Calculations on an O atom (bonded to 3 In and 1 Zn; 3.75 Å from the defect) at an O vacancy with two H 4.3 Å away (charge 0; as two H on metals; the missing O was bonded to 4 In; the metals nearest to the vacant site are In at 2.2 Å, In at 2.7 Å, In at 2.7 Å, In at 2.9 Å and Zn at 3.0 Å) in amorphous InZnO_x (In/Zn = 1/2) with DFT (r2SCAN) (remark: such values missed their lab check; a learned potential made the glass; includes a lasting rearrangement of the glass) yield a ¹⁷O NMR quadrupolar coupling parameter C_Q of 2.37 MHz and an EFG asymmetry parameter η of 0.47. Calculations on an O atom (bonded to 3 Ga; 2.84 Å from the defect) at an O vacancy with two H 4.2 and 7.2 Å away (charge +2; as one H on metal and a hydroxyl; the missing O was bonded to 3 Ga; the metals nearest to the vacant site are Ga at 1.9 Å, Ga at 2.2 Å, Ga at 2.3 Å, Ga at 3.0 Å and Ga at 3.0 Å) in amorphous InGaO_x (In/Ga = 1/5) with LAK on r²SCAN geometries (remark: such values missed their lab check; a learned potential made the glass) yield a ¹⁷O NMR quadrupolar coupling parameter C_Q of 5.17 MHz. With HSE06 on r²SCAN geometries, we obtain for an O atom (bonded to 3 In; to 4 In without the defect; 2.54 Å from the defect) at an O vacancy (charge +2; the missing O was bonded to 3 In; nearest metals In at 2.2 Å, In at 2.4 Å, In at 2.6 Å, In at 3.0 Å and In at 3.4 Å) in amorphous form of In2O3 (remark: such values missed their lab check; a learned potential made the glass) a ¹⁷O NMR quadrupolar coupling parameter C_Q of 4.56 MHz. Calculations on an O atom (bonded to 1 In, 1 Ga and 1 Zn; to 2 In, 1 Ga and 1 Zn without the defect; 3.05 Å from the defect) at an O vacancy (charge 0; the missing O was bonded to 2 In and 1 Ga; nearest metals In at 1.4 Å, Ga at 1.8 Å, In at 2.9 Å, In at 3.3 Å and Zn at 3.5 Å) in amorphous InGaZnO_x (In/Ga/Zn molar ratio 3/1/1) with DFT (r2SCAN) (remark: such values missed their lab check; a learned potential made the glass; includes a lasting rearrangement of the glass) yield a ¹⁷O NMR quadrupolar coupling parameter C_Q of 5.72 MHz and an EFG asymmetry parameter η of 0.13. With LAK on r²SCAN geometries, we obtain for an O atom (bonded to 1 Ga and 3 Zn at 1.84 to 2.20 Å) in amorphous GaZnO_x (Ga/Zn = 1/1) (defect-free, quenched sample 8) (remark: such values missed their lab check; a learned potential made the glass; the sign means little, as η is near 1) a ¹⁷O NMR quadrupolar coupling parameter C_Q of -3.11 MHz. With LAK on r²SCAN geometries, we obtain for an O atom (bonded to 3 Ga; 3.21 Å from the defect) at interstitial H (charge -1; as a hydroxyl; nearest metals Ga at 2.3 Å, Ga at 2.5 Å, Ga at 2.7 Å, Ga at 2.8 Å and Ga at 3.0 Å) in amorphous form of Ga2O3 (remark: such values missed their lab check; a learned potential made the glass; metals trap two of the electrons; includes a lasting rearrangement of the glass) a ¹⁷O NMR quadrupolar coupling parameter C_Q of 3.47 MHz. Calculations on an O atom (bonded to 3 In and 1 Zn; 3.33 Å from the defect) at an O vacancy with one H 3.8 Å away (charge -1; as H on metal; the missing O was bonded to 3 In and 1 Zn; the metals nearest to the vacant site are Zn at 1.8 Å, In at 1.8 Å, In at 2.2 Å, Zn at 2.9 Å and In at 3.2 Å) in amorphous InZnO_x (In/Zn = 2/1) with DFT (r2SCAN) (remark: such values missed their lab check; a learned potential made the glass; it may ionize in a larger cell; metals trap two of the electrons, and in HSE06 such forms are almost never as stable as charge +1) yield a ¹⁷O NMR quadrupolar coupling parameter C_Q of 2.45 MHz and an EFG asymmetry parameter η of 0.86. Calculations on an O atom (bonded to 1 In and 2 Ga; 2.59 Å from the defect) at an O vacancy holding one H (charge -1; as H on metal; the missing O was bonded to 1 In and 2 Ga; nearest metals In at 1.8 Å, Ga at 1.8 Å, Ga at 2.4 Å, Ga at 3.2 Å and Ga at 3.3 Å) in amorphous InGaZnO_x (In/Ga/Zn molar ratio 1/4/1) with HSE06 on r²SCAN geometries (remark: such values missed their lab check; a learned potential made the glass; metals trap two of the electrons, and in HSE06 such forms are almost never as stable as charge +1) yield a ¹⁷O NMR quadrupolar coupling parameter C_Q of 6.09 MHz. With LAK on r²SCAN geometries, we obtain for an O atom (bonded to 1 Ga and 3 Zn at 1.84 to 2.35 Å) in amorphous InGaZnO_x (In/Ga/Zn molar ratio 1/3/6) (defect-free, quenched sample 5) (remark: such values missed their lab check; a learned potential made the glass; the sign means little, as η is near 1) a ¹⁷O NMR quadrupolar coupling parameter C_Q of -2.51 MHz. With r²SCAN with semicore states, we obtain for an O atom (bonded to 1 In, 1 Ga and 1 Zn at 1.88 to 2.15 Å) in amorphous In-Ga-Zn oxide (In:Ga:Zn = 1:2:1) (defect-free, quenched sample 7) (remark: such values missed their lab check; a learned potential made the glass; the sign means little, as η is near 1) a ¹⁷O NMR quadrupolar coupling parameter C_Q of 3.91 MHz. With LAK on r²SCAN geometries, we obtain for an O atom (bonded to 2 In and 1 Zn; 2.67 Å from the defect) at an O vacancy holding two H (charge 0; as two H on metals; the missing O was bonded to 3 In and 1 Zn; nearest metals In at 2.0 Å, Zn at 2.1 Å, In at 2.2 Å, In at 2.3 Å and Zn at 3.6 Å) in amorphous InGaZnO_x (In/Ga/Zn molar ratio 2/1/2) (remark: such values missed their lab check; a learned potential made the glass) a ¹⁷O NMR quadrupolar coupling parameter C_Q of 5.55 MHz. Calculations on an O atom (bonded to 4 In; 3.22 Å from the defect) at an O vacancy holding one H (charge -1; as H on metal; the missing O was bonded to 3 In; nearest metals In at 1.7 Å, In at 1.9 Å, In at 2.3 Å, Zn at 3.0 Å and In at 3.8 Å) in amorphous InZnO_x (In/Zn = 5/1) with HSE06 on r²SCAN geometries (remark: such values missed their lab check; a learned potential made the glass; it may ionize in a larger cell; metals trap two of the electrons, and in HSE06 such forms are almost never as stable as charge +1) yield a ¹⁷O NMR quadrupolar coupling parameter C_Q of 1.51 MHz. Calculations on an O atom (bonded to 1 In, 1 Ga and 2 Zn; 2.77 Å from the defect) at interstitial H (charge -1; as H on metal; nearest metals In at 1.9 Å, In at 2.5 Å, In at 2.5 Å, Zn at 2.5 Å and Ga at 2.7 Å) in amorphous InGaZnO_x (In/Ga/Zn molar ratio 2/1/3) with HSE06 on r²SCAN geometries (remark: such values missed their lab check; a learned potential made the glass; usually not the lowest form at this charge) yield a ¹⁷O NMR quadrupolar coupling parameter C_Q of 3.43 MHz. With DFT (r2SCAN), we obtain for an O atom (bonded to 2 In and 2 Ga; 3.27 Å from the defect) at an O vacancy with one H 3.5 Å away (charge -1; as H on metal; the missing O was bonded to 1 Ga and 3 Zn; the metals nearest to the vacant site are Zn at 1.5 Å, Ga at 1.7 Å, Zn at 2.0 Å, In at 3.3 Å and Ga at 3.5 Å) in amorphous InGaZnO_x (In/Ga/Zn molar ratio 3/2/1) (remark: such values missed their lab check; a learned potential made the glass; metals trap two of the electrons, and in HSE06 such forms are almost never as stable as charge +1) a ¹⁷O NMR quadrupolar coupling parameter C_Q of -1.72 MHz and an EFG asymmetry parameter η of 0.59. With r²SCAN with semicore states, we obtain for an O atom (bonded to 1 In and 2 Ga at 1.82 to 2.04 Å) in amorphous InGaO_x (In/Ga = 2/1) (defect-free, quenched sample 7) (remark: such values missed their lab check; a learned potential made the glass) a ¹⁷O NMR quadrupolar coupling parameter C_Q of 5.72 MHz. With LAK on r²SCAN geometries, we obtain for an O atom (bonded to 1 In and 2 Ga; 3.05 Å from the defect) at an O vacancy holding two H (charge +2; as one H on metal and a hydroxyl; the missing O was bonded to 1 In and 2 Ga; nearest metals Ga at 1.9 Å, In at 2.2 Å, Ga at 2.5 Å, Ga at 2.8 Å and Ga at 3.6 Å) in amorphous In-Ga oxide (In:Ga = 1:2) (remark: such values missed their lab check; a learned potential made the glass) a ¹⁷O NMR quadrupolar coupling parameter C_Q of 4.58 MHz.